compound	space group	theory	formation energy [eV/atom]
Na2SrGeS4	I-42m	PET-MAD-S 1.6 (machine-learned potential)	-1.4